DFT results

* ScLuO₃ (R3̄c, No. 167): SCAN mean atomic volume 13.3 Å3/atom